Calculated properties

Calculations on Mo6NbTa2 [P-31m, no. 162] with PBEsol yield a volume of 16 Å³ per atom.
With r2SCAN, we obtain for PdPt2Bi2 [R-3m] a lowest optical phonon at the zone centre (negative if imaginary) of 75.43 cm⁻¹.
Calculations on ordered Ag2AuTa0.5Nb0.5S4 [P-4m2, no. 115] (-3% biaxial strain in (001), no Poisson relaxation) with r²SCAN+SOC yield an energy relative to the unstrained cell of 10.78 meV/atom and a mean in-plane stress, positive in tension of -2.293 GPa.
Calculations on Ca3O4Zn [Cmmm, no. 65] ([001] axis strained by -2.4%, remaining dimensions unchanged) with rigid-ion Morse (force field) yield an energy relative to the unstrained cell of 4.570 meV/atom and a uniaxial stress, positive in tension of -5.004 GPa.
Calculations on TlScF6 [R-3] with r2SCAN yield a calculated band gap of 4.7 eV.
Calculations on ordered MgSe0.25Te0.75 [I-42m, no. 121] with r2SCAN yield a static dielectric constant of 7.
With HSE06, we obtain for ordered Cd0.5Hg0.5S [I-42d, no. 122] (+1.5% equibiaxial strain in (100)) a volume of 26 Å³ per atom.
Calculations on Ag2MgS4Sn [P-42m, no. 111] with PBEsol (remark: doubtful: two programs disagree under PBEsol) yield a lattice thermal conductivity along the c axis at 300 K of 1.165 W/(m K) and a mean lattice thermal conductivity at 300 K with a single isotope of each element of 1.418 W/(m K).
Calculations on C4NbV3 [Pmm2, no. 25] with HSE06 yield a density of states within about 0.2 eV of the Fermi level of 0.392 states/eV per atom.
With HSEsol, we obtain for Al4AuRu3 [Pmmm, no. 47] a calculated band gap of 0.0 eV.
Calculations on Ge2Sn5Si [Cmm2] (-3% biaxial strain in the (001) plane) with SevenNet-0 (machine-learned potential) yield a lowest optical phonon at the zone centre (negative if imaginary) of 29.22 cm⁻¹.
With PBEsol+D3, we obtain for BaCaBiF [P4/nmm] a lowest optical phonon at the zone centre (negative if imaginary) of 43.71 cm⁻¹.
With PBEsol, we obtain for CdZn2In2O6 [R3m] a bulk modulus of 138 GPa.
Calculations on MnRu2Sb [Fm-3m] with HISS (remark: without LO-TO splitting) yield a highest zone-center phonon frequency of 251 cm⁻¹.
Calculations on MgPt2ScY [I-4m2, no. 119] (+1% equibiaxial strain in (001)) with r2SCAN yield a volume of 21 Å³ per atom.
With PET-OMAD-S (machine-learned potential), we obtain for SrPt3Ga4 [P4/mmm] a volume of 19 Å³ per atom.